Calculated properties

orthorhombic BaZrTe3 (Pnma) | r²SCAN | ΔEf -1.44 eV per atom
Cs3KI4 (Pm-3m) | r2SCAN+rVV10 | ΔEf -1.72 eV per atom
trigonal Os2AlSi2 (P-3m1) | r2SCAN+rVV10 | ΔEf -0.17 eV per atom
monoclinic AuSnP (Cc) | r²SCAN | ΔEf -0.18 eV per atom
SrGeO3 (P63/mmc) | r²SCAN | ΔEf -2.42 eV per atom
Mo2Se3S (P-6m2) | r2SCAN+rVV10 | ΔEf -0.79 eV per atom
orthorhombic CuSiPS (Pmn2_1) | r²SCAN | ΔEf -0.42 eV per atom
MoSiO4 (P-1) | r²SCAN | ΔEf -2.36 eV per atom
MgBeIn2Te5 (P1) | r²SCAN | ΔEf -0.57 eV per atom
tetragonal Cu2IBr (I-42d) | r2SCAN+rVV10 | ΔEf -0.23 eV per atom
orthorhombic CuScO2 (Pnnm), NM calculation | r²SCAN | ΔEf -2.36 eV per atom
orthorhombic AcAsTe (Pnma) | r2SCAN+D4 | ΔEf -1.50 eV per atom
hexagonal CaSiB (P-6m2) | r²SCAN | ΔEf -0.43 eV per atom
tetragonal TaHgPbSb (P4/nmm) | r²SCAN | ΔEf 0.02 eV per atom
CsLi2PbCl5 (P4/mmm) | r2SCAN+rVV10 | ΔEf -1.96 eV per atom
trigonal NiCu5Al6 (P-3m1) | r²SCAN | ΔEf -0.28 eV per atom